DFT results

optB88-vdW on rev-vdW-DF2 geometries gives an ordered monolayer of the thiol C12H23F3S (R-SH → RS* + H*, R = 12,12,12-trifluorododecyl, H* on a surface anion) on unfunctionalized GaN(10-10) (2.43 molecules per square nanometre, with 2 in the computational cell) (remark: this kind of calculation missed its lab check; such changes were mostly too negative) a change in work function on coating (the step in the vacuum level, with no band bending) of -0.58 eV.
BEEF-vdW on rev-vdW-DF2 geometries predicts that an ordered monolayer of the phosphonic acid C11H25O3P (R-PO(OH)2 → RPO3H* + H*, R = undecyl, H* on a surface anion) on bare rutile SnO2(110) (3.11 molecules per nm², 2 per cell) (remark: this kind of calculation missed its lab check; sensitive to the slab's thickness; such changes were mostly too negative; a proton has passed between the heads, so the equation gives their average form) has a change in work function on coating (the step in the vacuum level, with no band bending) of -1.27 eV.
optB88-vdW on rev-vdW-DF2 geometries gives an ordered monolayer of the sulfonic acid C8H18O3S (R-SO3H → RSO3* + H*, R = octyl, H* on a surface anion) on bare (010) facet of the β polymorph of Ga2O3 (4.37 molecules per square nanometre, with 3 in the computational cell) (remark: this kind of calculation missed its lab check; such changes were mostly too negative) a change in work function on coating (the step in the vacuum level, with no band bending) of -1.21 eV.
rev-vdW-DF2 gives an ordered monolayer of the thiol C10H5F17S (R-SH → RS* + ½ H2, R = 1H,1H,2H,2H-perfluorodecyl) on bare Rh(111) (2.68 molecules per nm², 1 per cell) (remark: this kind of calculation missed its lab check; such changes were mostly too negative) a change in work function on coating of -0.23 eV.
optB88-vdW on rev-vdW-DF2 geometries predicts that an ordered monolayer of the carboxylic acid C5H10O2 (R-COOH → RCOO* + ½ H2, R = butyl) on clean Ni(111) (4.81 molecules per square nanometre, with 1 in the computational cell) (remark: this kind of calculation missed its lab check; such changes were mostly too negative; noisy by about 0.05 eV) has a change in work function on coating of -1.50 eV.
r2SCAN+rVV10 on rev-vdW-DF2 geometries predicts that an ordered monolayer of the amine C4H11N (R-NH2 → RNH2*, R = butyl) on clean Ti(0001) (5.39 molecules per square nanometre, with 2 in the computational cell) (remark: this kind of calculation missed its lab check; r2SCAN+rVV10's magnetism here may be an artefact; such changes were mostly too negative; without spin, though the layer may be magnetic; its size may be too small, as electrons may leak into the layer) has a change in work function on coating of -3.15 eV.
r2SCAN+rVV10 on rev-vdW-DF2 geometries predicts that an ordered monolayer of the amine C10H6F17N (R-NH2 → RNH2*, R = 1H,1H,2H,2H-perfluorodecyl) on unfunctionalized MgO(100) (3.25 molecules per square nanometre, with 2 in the computational cell) (remark: this kind of calculation missed its lab check; such changes were mostly too negative) has a change in work function on coating (the step in the vacuum level, with no band bending) of -0.80 eV.
r2SCAN+rVV10 on rev-vdW-DF2 geometries predicts that an ordered monolayer of the phosphonic acid C11H23O3P (R-PO(OH)2 → RPO3H* + ½ H2, R = undec-10-enyl) on clean Cu(100) (5.26 molecules per square nanometre, with 2 in the computational cell) (remark: this kind of calculation missed its lab check; such changes were mostly too negative; a proton has passed between the heads, so the equation gives their average form) has a change in work function on coating of -0.56 eV.
rev-vdW-DF2 predicts that an ordered monolayer of the alkyne C6H10 (R-C≡CH → RCC* + ½ H2, R = butyl) on clean Ta(110) (5.21 molecules per square nanometre, with 2 in the computational cell) (remark: this kind of calculation missed its lab check; such changes were mostly too negative) has a change in work function on coating of -0.90 eV.
r2SCAN+rVV10 on rev-vdW-DF2 geometries gives an ordered monolayer of the amine C6H7N (R-NH2 → RNH2*, R = phenyl) on clean Pd(111) (4.36 molecules per square nanometre, with 2 in the computational cell) (remark: this kind of calculation missed its lab check; r2SCAN+rVV10's magnetism here may be an artefact; such changes were mostly too negative; not every molecule is bonded to the surface) a change in work function on coating of -1.74 eV.
optB88-vdW on rev-vdW-DF2 geometries gives an ordered monolayer of the amine C4H11N (R-NH2 → RNH2*, R = butyl) on unfunctionalized RuAl(110) (5.32 molecules per square nanometre, with 2 in the computational cell) (remark: this kind of calculation missed its lab check; r2SCAN+rVV10's magnetism here may be an artefact; such changes were mostly too negative; noisy by about 0.05 eV; its size may be too small, as electrons may leak into the layer) a change in work function on coating of -3.12 eV.
optB88-vdW on rev-vdW-DF2 geometries gives an ordered monolayer of the carboxylic acid C8H8O2 (R-COOH → RCOO* + H*, R = benzyl, H* on a surface anion) on clean monoclinic WO3(001) (3.69 molecules per square nanometre, with 2 in the computational cell) (remark: this kind of calculation missed its lab check; such changes were mostly too negative; protons moved, so the layer isn't quite the equation's product) a change in work function on coating (the step in the vacuum level, with no band bending) of -2.09 eV.
BEEF-vdW on rev-vdW-DF2 geometries predicts that an ordered monolayer of the carboxylic acid C7H6O2 (R-COOH → RCOO* + H*, R = phenyl, H* on a surface anion) on clean rutile TiO2 (110) surface (2.61 molecules per square nanometre, with 1 in the computational cell) (remark: this kind of calculation missed its lab check; sensitive to the slab's thickness; such changes were mostly too negative) has a change in work function on coating (the step in the vacuum level, with no band bending) of -1.73 eV.
rev-vdW-DF2 gives an ordered monolayer of the carboxylic acid C13H26O2 (R-COOH → RCOO* + ½ H2, R = dodecyl) on clean Ru(10-10) (3.49 molecules per square nanometre, with 2 in the computational cell) (remark: this kind of calculation missed its lab check; such changes were mostly too negative) a change in work function on coating of -1.23 eV.
optB88-vdW on rev-vdW-DF2 geometries gives an ordered monolayer of the carboxylic acid C13H26O2 (R-COOH → RCOO* + ½ H2, R = dodecyl) on bare β-Mo2N(001) (3.69 molecules per nm², 2 per cell) (remark: this kind of calculation missed its lab check; r2SCAN+rVV10's magnetism here may be an artefact; such changes were mostly too negative; noisy by about 0.05 eV) a change in work function on coating of -0.91 eV.
optB88-vdW on rev-vdW-DF2 geometries predicts that an ordered monolayer of the alkene C14H12 (Ge-H* + R-CH=CH2 → Ge-CH2CH2R*, R = biphenyl-4-yl) on H-terminated Ge(100)-(2×1) (one H per dimer atom) (3.13 molecules per square nanometre, with 2 in the computational cell) (remark: this kind of calculation missed its lab check; such changes were mostly too negative) has a change in work function on coating (the step in the vacuum level, with no band bending) of -0.56 eV.
rev-vdW-DF2 predicts that an ordered monolayer of the phosphonic acid C6H7O3P (R-PO(OH)2 → RPO3H* + H*, R = phenyl, H* on a surface anion) on unfunctionalized AlN(10-10) (2.59 molecules per square nanometre, with 2 in the computational cell) (remark: this kind of calculation missed its lab check; such changes were mostly too negative; protons moved, so the layer isn't quite the equation's product) has a change in work function on coating (the step in the vacuum level, with no band bending) of 0.57 eV.
optB88-vdW on rev-vdW-DF2 geometries predicts that an ordered monolayer of the amine C8H19N (R-NH2 → RNH2*, R = octyl) on bare Re(0001) (5.08 molecules per nm², 1 per cell) (remark: this kind of calculation missed its lab check; such changes were mostly too negative; noisy by about 0.05 eV) has a change in work function on coating of -3.07 eV.
BEEF-vdW on rev-vdW-DF2 geometries gives an ordered monolayer of the sulfonic acid C8H18O3S (R-SO3H → RSO3* + ½ H2, R = octyl) on bare TiN(100) (3.2 molecules per nm², 2 per cell) (remark: this kind of calculation missed its lab check; such changes were mostly too negative) a change in work function on coating of 0.54 eV.
BEEF-vdW on rev-vdW-DF2 geometries gives an ordered monolayer of the phosphonic acid C12H11O3P (R-PO(OH)2 → RPO3H* + ½ H2, R = biphenyl-4-yl) on bare Al(111) (3.63 molecules per nm², 1 per cell) (remark: this kind of calculation missed its lab check; such changes were mostly too negative; a thicker slab binds a little more weakly) a change in work function on coating of -1.63 eV.
optB88-vdW on rev-vdW-DF2 geometries predicts that an ordered monolayer of the carboxylic acid C12H22O2 (R-COOH → RCOO* + H*, R = undec-10-enyl, H* on a surface anion) on bare α-Al2O3(0001) (3.41 molecules per nm², 2 per cell) (remark: this kind of calculation missed its lab check; such changes were mostly too negative) has a change in work function on coating (the step in the vacuum level, with no band bending) of -0.63 eV.
r2SCAN+rVV10 on rev-vdW-DF2 geometries predicts that an ordered monolayer of the phosphonic acid C4H11O3P (R-PO(OH)2 → RPO3H* + H*, R = butyl, H* on a surface anion) on bare tetragonal SrTiO3(001), TiO2-ended (2.2 molecules per nm², 2 per cell) (remark: this kind of calculation missed its lab check; such changes were mostly too negative) has a change in work function on coating (the step in the vacuum level, with no band bending) of -0.61 eV.
r2SCAN+rVV10 on rev-vdW-DF2 geometries predicts that an ordered monolayer of the aminosilane C10H17NSi (O-H* + R-SiMe2(NMe2) → O-SiMe2R* + HNMe2, R = phenyl) on hydroxylated wurtzite ZnO(0001), with 5.6 bridging OH per nm² (2.22 molecules per square nanometre, with 2 in the computational cell) (remark: this kind of calculation missed its lab check; the polar slab has an unscreened field; such changes were mostly too negative) has a change in work function on coating (the step in the vacuum level, with no band bending) of 0.72 eV.
BEEF-vdW on rev-vdW-DF2 geometries gives an ordered monolayer of the alcohol C10H5F17O (R-OH → RO* + ½ H2, R = 1H,1H,2H,2H-perfluorodecyl) on bare Ir(111) (2.24 molecules per nm², 1 per cell) (remark: this kind of calculation missed its lab check; such changes were mostly too negative) a change in work function on coating of 0.23 eV.
optB88-vdW on rev-vdW-DF2 geometries predicts that an ordered monolayer of the phosphonic acid C7H9O3P (R-PO(OH)2 → RPO3H* + ½ H2, R = benzyl) on clean W(110) (4.72 molecules per square nanometre, with 2 in the computational cell) (remark: this kind of calculation missed its lab check; such changes were mostly too negative; noisy by about 0.05 eV) has a change in work function on coating of -2.59 eV.
BEEF-vdW on rev-vdW-DF2 geometries predicts that an ordered monolayer of the amine C4H11N (R-NH2 → RNH2*, R = butyl) on bare CoSi2(111), ending in a Si-Co-Si trilayer (4.1 molecules per square nanometre, with 2 in the computational cell) (remark: this kind of calculation missed its lab check; such changes were mostly too negative; not every molecule is bonded to the surface) has a change in work function on coating of -2.34 eV.
BEEF-vdW on rev-vdW-DF2 geometries predicts that an ordered monolayer of the amine C4H11N (R-NH2 → RNH2*, R = butyl) on unfunctionalized NiAl(110) (4.33 molecules per square nanometre, with 1 in the computational cell) (remark: this kind of calculation missed its lab check; such changes were mostly too negative) has a change in work function on coating of -2.89 eV.
BEEF-vdW on rev-vdW-DF2 geometries gives an ordered monolayer of the carboxylic acid C8H8O2 (R-COOH → RCOO* + ½ H2, R = benzyl) on bare Ag(111) (4.63 molecules per nm², 2 per cell) (remark: this kind of calculation missed its lab check; such changes were mostly too negative) a change in work function on coating of 0.04 eV.
r2SCAN+rVV10 on rev-vdW-DF2 geometries gives an ordered monolayer of the phosphonic acid C4H11O3P (R-PO(OH)2 → RPO3H* + ½ H2, R = butyl) on clean Nb(110) (5.21 molecules per square nanometre, with 2 in the computational cell) (remark: this kind of calculation missed its lab check; such changes were mostly too negative) a change in work function on coating of -2.73 eV.
rev-vdW-DF2 gives an ordered monolayer of the amine C12H27N (R-NH2 → RNH2*, R = dodecyl) on clean Au(111) (4.58 molecules per square nanometre, with 1 in the computational cell) (remark: this kind of calculation missed its lab check; such changes were mostly too negative; without the herringbone reconstruction) a change in work function on coating of -2.79 eV.
r2SCAN+rVV10 on rev-vdW-DF2 geometries gives an ordered monolayer of the phosphonic acid C8H19O3P (R-PO(OH)2 → RPO3H* + ½ H2, R = octyl) on clean Pt(111) (5 molecules per square nanometre, with 1 in the computational cell) (remark: this kind of calculation missed its lab check; such changes were mostly too negative; includes a rearrangement of the surface) a change in work function on coating of -2.26 eV.
optB88-vdW on rev-vdW-DF2 geometries predicts that an ordered monolayer of the thiol C18H38S (R-SH → RS* + ½ H2, R = octadecyl) on unfunctionalized TiC(100) (3.57 molecules per square nanometre, with 1 in the computational cell) (remark: this kind of calculation missed its lab check; such changes were mostly too negative; noisy by about 0.05 eV) has a change in work function on coating of -1.78 eV.